Computed values

[DFT-r2SCAN] B19 TiPd (Pmma): longest distance from Ti to its first shell of neighbours = 3.027 Å
[PET-OMat-S (machine-learned potential)] TiNb₃Ru (R3m): transverse speed of sound in a polycrystal = 2.440 km/s, elastic Debye temperature = 318.9 K
[DFT-PBEsol] ZnHg₆Te₇ (R3m): lowest optical phonon at the zone centre (negative if imaginary) = 13.98 cm⁻¹
[DFT (LDA)] ordered Mg₂Ta₀.₅Nb₀.₅N₃ (C2): volume = 12.0 Å³ per atom
[DFT (LDA)] SrNi₂Si (R3̄m): formation energy = -0.55 eV per atom
[AK13] Sr2As2O2Se3 (C2/m): mean electronic relative permittivity = 9.730, long-wavelength refractive index (mean over directions) = 3.119
[MACE-MPA-0 (machine-learned potential)] MgSc₂SnO₆ (R3): formation energy = -2.93 eV per atom
[DFT (LDA)] RhIrAl2 (Fm-3m): formation energy = -1.05 eV per atom
[PET-OMAD-S (machine-learned potential)] Ti₃Nb₃Si₄ (Amm2): formation energy = -0.82 eV per atom
[SevenNet-l3i5 (machine-learned potential)] VRh (Cmmm), ε = +1.6% along [001], all other strain components zero: lowest optical phonon at the zone centre (negative if imaginary) = 68.12 cm⁻¹
[r2SCAN-L] Ta₆PdSb (Pm3̄): density of states within about 0.2 eV of the Fermi level = 1.425 states/eV per atom
[EAM (force field)] Al₃Co₂ (P3̄m1): elastic constant C44 = 65.67 GPa, Poisson's ratio (Hill average) = 0.303, longitudinal speed of sound in a polycrystal = 6.846 km/s, transverse speed of sound in a polycrystal = 3.638 km/s, elastic Debye temperature = 508.4 K
[DFT-r2SCAN] ScAgZn₂ (F4̄3m): volume = 16.6 Å³ per atom
[WC] PbTe (P63/mmc), +2.4% biaxial strain in the (11-20) plane, other dimensions held: calculated band gap = 0.16 eV [measured: unstrained PbTe (phase not stated): band gap 0.3 eV (298 K, from conductivity slope or optical absorption edge, not stated which)]
[DFT-r2SCAN] ordered PbGe₀.₂₅Sn₀.₇₅ (Cmm2), under uniaxial strain of +3.6% in the [001] direction: density of states within about 0.2 eV of the Fermi level = 0.184 states/eV per atom, energy relative to the unstrained cell = 4.407 meV/atom, uniaxial stress, positive in tension = 1.036 GPa
[DFT-r2SCAN] Ir3Ga2Al (P4/mmm), +1.5% biaxial strain in the (001) plane, other dimensions held: energy relative to the unstrained cell = 10.39 meV/atom, mean in-plane stress, positive in tension = 7.607 GPa
[DFT-PBEsol] NaCl-type MgSe: highest zone-centre vibration of the computed cell = 322.5 cm⁻¹
[M05-2X] BaSrGe (F4̄3m): calculated smallest direct gap = 2.241 eV
[DFT-HSE06] BaSn₂S₃ (C2/c): calculated band gap = 2.17 eV
[PET-OMAD-S (machine-learned potential)] LiBC (P-6m2): volume = 7.5 Å³ per atom
[DFT (LDA)] Ti₂W (I4/mmm), (001) biaxial strain, ε = +1.5%: density of states within about 0.2 eV of the Fermi level = 1.785 states/eV per atom, mean Fermi velocity = 2.504 10⁵ m/s
[MACE-MPA-0 (machine-learned potential)] AuGaTe₂ (I4̄2d), ε = +3.6% along [110], all other strain components zero (remark: without LO-TO splitting): highest zone-center phonon frequency = 169 cm⁻¹
[DFT-PBEsol] Sc6Sn2SiTe3 (C2/m) (remark: doubtful: it relaxed to a cell whose proportions differ from the given one's by over 8%): formation energy = -0.94 eV per atom
[DFT-r2SCAN] rhombohedral Al₄C₃ (R3̄m), under uniaxial strain of -2.4% in the [112̄0] direction: calculated smallest direct gap = 2.230 eV